Q: What does r²SCAN+rVV10 give for two-layer MoSSe (remark: this method failed a lab check: work of separation)?
A: The separation energy per unit area is 0.355 J m-2.

Q: What does r²SCAN+rVV10 with HSE06 band edges give for a film of orthorhombic KO(111) on orthorhombic Si2N2O(110)?
A: The VBO (KO relative to Si2N2O) is 1.18 eV and the CBO (KO relative to Si2N2O) is -1.24 eV.